Simulation summary

gas-phase dissociation MoOCl(NMe2) → MoCl(NMe2) + O by PBE0-D3(BJ)//ωB97X-D3(BJ) (remark: not checked against measurements; a ground state's spin is unsure) => bond dissociation energy at 0 K 6.31 eV
bare TiN(100) vs. a-SiO₂, σ(OH) = 4.1 nm⁻², initial uptake of ZrCl4 after the inhibitor (dimethylamino)trimethylsilane (100 Pa; a full layer wherever it stays), precursor partial pressure 10 Pa by transition-state theory on optB88-vdW//r²SCAN+rVV10 (no better than guessing on published processes) (remark: r2SCAN+rVV10 missed its lab check on sticking probabilities; first steps on ideal surfaces, not a film's selectivity; one patch of a glass that a learned potential made; the slab has a lower form; this approach missed its lab check on selectivity; uptake on SiO2 may be too high; uptake on TiN(100) may be too high) => log10 of the uptake rate on TiN(100) over that on SiO2 (150 °C) 11.9, log10 of the uptake rate on TiN(100) over that on SiO2 (250 °C) 10.7
gaseous ZrF4(py)⁺, doublet, in loosely held pieces, cation of: tetrafluoro(pyridine)zirconium by ωB97X-D3(BJ) => Hirshfeld charge on the Zr atom 1.08 e, least positive Hirshfeld charge on one F atom -0.27 e, most positive Hirshfeld charge on one F atom -0.24 e, Hirshfeld spin population on the Zr atom 0.01, Hirshfeld spin population on each F atom 0.00
unsaturated bond on a Si atom bonded to three other Si atoms, close to the interface of HfSiO₄ on Si(001), 0.6 Å inside the Si from interface 2, where its bottom (001) surface meets HfSiO₄ by HSE06 (remark: one site in one model; this method failed its lab check) => transition level above valence band of amorphous HfSiO4 (0/-1) 4.18 eV, transition level below conduction band of amorphous HfSiO4 (0/-1) 1.72 eV
N adsorbed on the Al-terminated γ-TiAl(110) surface by RPBE//rev-vdW-DF2 (remark: the same calculation in rev-vdW-DF2 missed its lab check) => formation energy (against NH3(g) and H2(g)) -0.71 eV
gas-phase oxidative addition of HCl to IrCl(CO)₃ to form IrHCl₂(CO)₃ by transition-state theory with Eckart tunneling on PW6B95-D3(BJ)//ωB97X-D3(BJ) (remark: the same calculation in ωB97M-V missed its lab check on rates; may be far slower at low pressure) => log10 of the rate constant in cm³ molecule⁻¹ s⁻¹ (100 °C, high-pressure limit) -26.2, log10 of the rate constant in cm³ molecule⁻¹ s⁻¹ (200 °C, high-pressure limit) -23.5, log10 of the rate constant in cm³ molecule⁻¹ s⁻¹ (300 °C, high-pressure limit) -21.7, log10 of the rate constant in cm³ molecule⁻¹ s⁻¹ (400 °C, high-pressure limit) -20.4
dissociation of adsorbed BH₂ into adsorbed BH and H on Mo(321) by rev-vdW-DF2 (remark: this method missed its lab check) => activation barrier from the adsorbed reactant 0.36 eV
Cl substituting for Ni at the metastable form of the coincidence interface of Si-terminated NiSi2(111) with O-terminated α-quartz SiO2(0001), substituting for Ni 0.5 Å from the interface plane, one solute atom per 0.88 nm², matched at 7:4 surface cells, rotated by 19.1°, SiO2 strained by 2.4% and 2.4% by r2SCAN (remark: not checked against measurements; an idealized interface, with no sites tried inside the SiO2; the partner has distorted; the clean interface may be only metastable; a lower, rearranged form isn't counted; the solute relaxes over 1 Å off that site) => segregation energy from a substitutional site in bulk NiSi2 (negative if bound) -5.10 eV